DFT results

lead-doped GaAs (F-43m) with a dopant concentration of 3.4×10²⁰ atoms/cm³ (1.56% of the gallium replaced), periodic dopants in charge state q = 0, undoped lattice parameters from r2SCAN, w/o SOC / LAK on r²SCAN geometries (remark: not checked against measurements; its carriers are neither clearly free nor bound) / calculated Pb s in-gap level position (majority spin, mean) relative to the valence band maximum 1.28 eV / calculated bottom of the majority-spin Pb s level in the gap above the valence band edge 1.17 eV / calculated top of the majority-spin Pb s impurity band in the band gap, measured from the valence band maximum 1.35 eV / electron filling of the spin-majority Pb s-derived gap level 94 % / fraction of the majority-spin Pb s in-gap state localized on Pb 27 %